Sc3ZrN4 [I4/mmm] was studied in r2SCAN, where its shear modulus μ equals 176 GPa and its modulus of elasticity equals 421 GPa.

Within r2SCAN, Ba₆RuO₈ [I4/mmm] is found to have a shear modulus μ of 46 GPa and a modulus of elasticity of 119 GPa.

Pb2HfO6 [Pbcn] was studied in r2SCAN, where its shear modulus μ equals 59 GPa and its modulus of elasticity equals 156 GPa.

Rb₄Y₃BiO₈ [P6₃/mmc] was studied in r²SCAN+rVV10, where its shear modulus μ equals 48 GPa and its modulus of elasticity equals 122 GPa.

Within r²SCAN+rVV10, La₅Au₂Bi [I4/mcm] is found to have a shear modulus μ of 17 GPa and a modulus of elasticity of 46 GPa.

CaPd₄Au₈ [I4/mmm] was studied in r2SCAN, where its shear modulus μ equals 32 GPa and its modulus of elasticity equals 89 GPa.

Within r2SCAN, Nb2Ni5Cu [P4/mmm] is found to have a shear modulus μ of 87 GPa and a modulus of elasticity of 231 GPa.

Within r²SCAN+rVV10, Ba₃Pb₂O₃ [I4/mmm] is found to have a shear modulus μ of 24 GPa and a modulus of elasticity of 62 GPa.

Cs₂La₄Y₂Ge₅Se₇ [P1] was studied in PBEsol, where its shear modulus μ equals 17 GPa and its modulus of elasticity equals 45 GPa.

Within r²SCAN+rVV10, Cd₂BeTe₃ [Cc] is found to have a shear modulus μ of 20 GPa and a modulus of elasticity of 52 GPa.

Ti7Ru3Pt6N3 [Pm-3m] was studied in r2SCAN, where its shear modulus μ equals 136 GPa and its modulus of elasticity equals 348 GPa.

CaMgCdTe₃ [Cc] was studied in r²SCAN+rVV10, where its shear modulus μ equals 7 GPa and its modulus of elasticity equals 20 GPa.

Within r2SCAN, Be₂Sc₂Al₄O₁₁ [C2/c] is found to have a shear modulus μ of 116 GPa and a modulus of elasticity of 295 GPa.

Within r²SCAN+rVV10, Cs₆Li₅AlAs₂Te₂Se₂ [Ibam] is found to have a shear modulus μ of 13 GPa and a modulus of elasticity of 32 GPa.

TaNbC [Pnma] was studied in r2SCAN, where its shear modulus μ equals 146 GPa and its modulus of elasticity equals 369 GPa.

Sm₂₃Mg₄Pt₇ [P6₃mc] was studied in r2SCAN, where its shear modulus μ equals 22 GPa and its modulus of elasticity equals 58 GPa.

Ce4C3N [Pm-3m] was studied in r2SCAN, where its shear modulus μ equals 55 GPa and its modulus of elasticity equals 144 GPa.

NiCr₂O₄ [I4₁/amd] was studied in r²SCAN+U, where its shear modulus μ equals 64 GPa and its modulus of elasticity equals 173 GPa.

ordered Mg₀.₅Zn₀.₅HfAl₄ [Pmmm] was studied in r2SCAN, where its shear modulus μ equals 58 GPa and its modulus of elasticity equals 147 GPa.

Within r2SCAN, ordered Hf₀.₇₅Ti₀.₂₅N [R3̄m] is found to have a shear modulus μ of 175 GPa and a modulus of elasticity of 433 GPa.

FeAl₃Si₂ [Pbcn] was studied in r2SCAN, where its shear modulus μ equals 90 GPa and its modulus of elasticity equals 217 GPa.

BaLaPd₂ [Amm2] was studied in r2SCAN, where its shear modulus μ equals 14 GPa and its modulus of elasticity equals 38 GPa.

ordered Zr₃Si₂Se₀.₂₅S₀.₇₅ [P1̄] was studied in r2SCAN, where its shear modulus μ equals 82 GPa and its modulus of elasticity equals 204 GPa.

Na2S·5H2O [Cmcm] was studied in r²SCAN+rVV10, where its shear modulus μ equals 12 GPa and its modulus of elasticity equals 33 GPa.

ordered RbMg₀.₅Zn₀.₅F₃ [P4/mmm] was studied in r2SCAN, where its shear modulus μ equals 45 GPa and its modulus of elasticity equals 114 GPa.

Within r2SCAN, Mg2IrGa [P63/mmc] is found to have a shear modulus μ of 44 GPa and a modulus of elasticity of 115 GPa.

Within r2SCAN, Cr7C5 [C2/m] is found to have a shear modulus μ of 109 GPa and a modulus of elasticity of 268 GPa.

Within r2SCAN, Mg₃Cu₃Ga₈ [Immm] is found to have a shear modulus μ of 36 GPa and a modulus of elasticity of 95 GPa.

Within r²SCAN+rVV10, orthorhombic Ru₂Si₃ is found to have a shear modulus μ of 130 GPa and a modulus of elasticity of 326 GPa.

Within r2SCAN, PtZnSi [F4̄3m] is found to have a shear modulus μ of 16 GPa and a modulus of elasticity of 45 GPa.

Within r²SCAN+rVV10, CaSnTeO₆ [P312] is found to have a shear modulus μ of 57 GPa and a modulus of elasticity of 145 GPa.

TiWFe₄Al₂ [P4/mmm] was studied in r2SCAN, where its shear modulus μ equals 163 GPa and its modulus of elasticity equals 398 GPa.